DFT results

Within DD-r²SCANH with spin-orbit coupling, the magnesium zirconium tin oxide Mg$_{2}$ZrSnO$_{6}$ in R3 is found to have a computed electronic band gap of 6.49 eV. rhombohedral barium titanate was studied in hybrid DFT (HSE06), where its computed electronic band gap equals 4.11 eV. As measured, BaTiO3 (tetragonal perovskite) has a band gap of 3.2 eV (approximate value).